Computed values

Li<sub>4</sub>TiO<sub>4</sub> (P-43m) by HSE06 => calculated direct band gap 6.38 eV